DFT (r2SCAN) run on scheelite-type PbWO4 (I41/a) (remark: doubtful: it includes the strain energy of another functional's geometry) finished: energy of formation = -2.09 eV/atom; vs experimental value: formation enthalpy = -1122 kJ/mol, or -1.938 eV/atom (298 K)
PBEsol+SOC run on MnSrP (P4/nmm), at 4.5 GPa finished: net moment = 0.52 μB/atom
TM run on PdBaP2 (Cmcm) finished: density of states within about 0.2 eV of the Fermi level = 0.350 states/eV per atom
LDA (VWN) run on Ti6C3N2 (C2/m) finished: density of states within about 0.4 eV of the Fermi level = 0.364 states/eV per atom
r2SCAN+D4 run on CH3F2NOS (P-1), -2% biaxial strain in the (100) plane finished: volume = 10.9 Å³/atom
v2-sregTM run on Cd2BaRb2S4 (C2/m) finished: mean electron mass = 0.30 m_e
vdW-DF-cx run on anti-Ruddlesden–Popper Ca4As2O, -1.5% biaxial strain in the (100) plane finished: hole mass (harmonic mean over directions) = 0.350 m_e
WC run on NiPt2Co5 (R3m) finished: net moment = 1.22 μB/atom
HISS+SOC run on HgCs (Pm-3m) (remark: doubtful) finished: energy relative to the P-1 structure = 79.61 meV/atom
MACE-MPA-0 (machine-learned potential) run on Al6CuNi2 (Immm) finished: energy of formation = -0.37 eV/atom
DFT (r2SCAN) run on Al2Ru7 (P-3m1) finished: density of states within about 0.2 eV of the Fermi level = 0.777 states/eV per atom, spin polarisation near the Fermi level = 1.45 %, largest spin moment on one atom = 1.770 μB
r2SCAN+D3(BJ) run on tin ditelluride (SnTe2) (R-3m) finished: bulk modulus = 31 GPa
SevenNet-0 (machine-learned potential) run on CoMnTi2Sb2 (R3m) finished: shear modulus (Hill average) = 37.42 GPa, Young's modulus (Hill average) = 101.5 GPa, elastic constant C11 = 174.4 GPa, elastic constant C12 = 93.56 GPa, elastic constant C13 = 93.10 GPa, elastic constant C33 = 154.7 GPa
hybrid DFT (HSE06) run on Sc8AsP5Te2 (Immm) finished: volume = 20.4 Å³/atom
HSEsol run on Cu2Ag2EuBaGe4 (C222) finished: density of states within about 0.2 eV of the Fermi level = 0.304 states/eV per atom, spin polarisation near the Fermi level = 2.35 %, largest spin moment on one atom = 6.942 μB
DFT (r2SCAN) run on Zr5HfN5 (C2/m) finished: density of states within about 0.4 eV of the Fermi level = 0.363 states/eV per atom
rev-vdW-DF2 run on W2NbS4Se2 (P-3m1) finished: energy of formation = -0.72 eV/atom
hybrid DFT (HSE06) run on GaInB2P4 (C2), C2 order finished: energy relative to the Amm2 order = -9.468 meV/atom
MACE-MPA-0 (machine-learned potential) run on NiZrSi3 (P2/m) finished: volume = 15.3 Å³/atom
r2SCAN+D3(BJ) run on bcc Ar (Im-3m) finished: mean electron mass = 0.57 m_e; vs experimental value: Ar (solid, Fm-3m): electron mass = 0.5 m_e (from Wannier series of Xe impurity, impurity exciton spectra)
WC run on RuRh6Cr (P4/mmm) finished: net moment = 0.21 μB/atom
MVS run on platinum sesquisulfide (Pt2S3) (R-3m), at 1.5 GPa finished: density of states within about 0.2 eV of the Fermi level = 0.200 states/eV per atom
DFT-LDA run on AlSr3 (P4/mmm) finished: energy of formation = -0.11 eV/atom
DFT (r2SCAN) run on GaHfMg2 (P4/mmm) finished: density of states within about 0.2 eV of the Fermi level = 0.385 states/eV per atom, mean Fermi velocity = 5.589 10⁵ m/s